DFT results

[RPBE on r2SCAN geometries] AlRu (Pm-3m), Zr substituting for Ru at the unstable stacking fault for [001] slip on the (110) plane (remark: not checked against measurements; the reference site may not be converged; the straight path's top, though a path that relaxes sideways is lower): ΔE_seg (site adjacent to the fault plane, nearest position, negative = segregation favored) = -0.527 eV
[transition-state theory on r2SCAN+rVV10] bare Cu(111), reaction RuCp2 → C10H9Ru* + H* (by C-H scission; RuCp2 = bis(cyclopentadienyl)ruthenium) at a full inhibitor layer of ethanol (bound by EtOH → C2H5O* + ½ H2; 4.7 per nm²), 1.48 nm² cell, gas at 10 Pa (remark: not checked against measurements; an unconfirmed saddle; the inhibitors move aside, over an unknown barrier; with estimated vibrations): activation energy for reaction out of the adsorbed state from the Arrhenius equation at 250 °C = 1.50 eV, lg(A/s⁻¹) for the forward reaction of the adsorbed reactant, T = 250 °C = 12.7, log10 k_fwd (k_fwd in s⁻¹, adsorbed reactant) at 250 °C = -1.8, log10(k_−1/s⁻¹) for the reverse step at 250 °C = 6.3, log10 of the reactive sticking probability at 250 °C = -13.9